Sb5Se8 (F-43m), (100) slab | r2SCAN+rVV10 | surface energy 0.2 J/m²
La2Si2As2P3H (P2_1) | GGA-PBEsol | formation energy -0.7 eV per atom